Calculated properties

Calculations on GaAlH4SeSBrCl5 (space group P1, triclinic) with r²SCAN yield an electronic permittivity by r2SCAN of 2.93.
Calculations on As4S6 (arsenic sesquisulfide) (space group Fd-3m, cubic) with r²SCAN yield an electronic permittivity by r2SCAN of 3.78. In experiments on As4S6 (P21/c), the electronic permittivity is 7.5.